First-principles data

According to r2SCAN, ScInO3 (space group R3c) has a speed of sound (shear waves, polycrystal) of 3.673 km s⁻¹ and a Θ_D (elastic) of 531.3 K.
According to PET-OMat-S (machine-learned potential), CoRuNi3Si10 (space group Imm2, No. 44) has a speed of sound (shear waves, polycrystal) of 2.997 km s⁻¹ and a Θ_D (elastic) of 421.8 K.
At the PBEsol level, In2Al2P3Sb (space group Amm2, No. 38) shows a speed of sound (shear waves, polycrystal) of 2.817 km s⁻¹ and a Θ_D (elastic) of 320.5 K.
At the GFN1-xTB (tight binding) level, GaAl4AsP4 (space group I-4, No. 82) shows a speed of sound (shear waves, polycrystal) of 3.549 km s⁻¹ and a Θ_D (elastic) of 422.5 K.
According to LDA, In4Sb3P (space group P-43m, No. 215) (remark: doubtful) has a speed of sound (shear waves, polycrystal) of 1.838 km s⁻¹ and a Θ_D (elastic) of 194.6 K.
According to PET-OMat-S (machine-learned potential), CuNiSn8 (space group C222, No. 21) has a speed of sound (shear waves, polycrystal) of 1.539 km s⁻¹ and a Θ_D (elastic) of 177.6 K.
At the PET-MAD-S 1.6 (machine-learned potential) level, Al6PAs5 (space group Pm) shows a speed of sound (shear waves, polycrystal) of 3.426 km s⁻¹ and a Θ_D (elastic) of 401.2 K.
At the PET-OMAD-S (machine-learned potential) level, Ta2NbW5C2N6 (space group I4mm, No. 107) (remark: doubtful: it relaxed to a cell whose proportions differ from the given one's by over 8%) shows a speed of sound (shear waves, polycrystal) of 2.810 km s⁻¹ and a Θ_D (elastic) of 428.2 K.
According to MACE-MPA-0 (machine-learned potential), L12 PdPt3 has a speed of sound (shear waves, polycrystal) of 1.764 km s⁻¹ and a Θ_D (elastic) of 237.7 K.
According to r2SCAN+rVV10, Cd2Al3CrS8 (space group R-3m, No. 166) has a speed of sound (shear waves, polycrystal) of 3.086 km s⁻¹ and a Θ_D (elastic) of 384.0 K.
According to PET-OMAD-S (machine-learned potential), Ru3AlSi2 (space group P-3m1) has a speed of sound (shear waves, polycrystal) of 3.592 km s⁻¹ and a Θ_D (elastic) of 515.0 K.
According to PET-OMat-S (machine-learned potential), Cd9Zn2HgS12 (space group Cm, No. 8) has a speed of sound (shear waves, polycrystal) of 1.994 km s⁻¹ and a Θ_D (elastic) of 227.6 K.
At the CHGNet 0.3.0 (machine-learned potential) level, Si3GeC4 (space group P-43m, No. 215) shows a speed of sound (shear waves, polycrystal) of 3.548 km s⁻¹ and a Θ_D (elastic) of 537.9 K.
At the PET-OMat-S (machine-learned potential) level, Pd5Pt3 (space group I4/mmm, No. 139) shows a speed of sound (shear waves, polycrystal) of 1.753 km s⁻¹ and a Θ_D (elastic) of 237.4 K.
At the PBE level, CsPbI2Cl (space group P4/mmm) shows a speed of sound (shear waves, polycrystal) of 1.340 km s⁻¹ and a Θ_D (elastic) of 122.5 K.
According to SevenNet-0 (machine-learned potential), NaYSeS (space group Cm, No. 8) has a speed of sound (shear waves, polycrystal) of 2.431 km s⁻¹ and a Θ_D (elastic) of 277.0 K.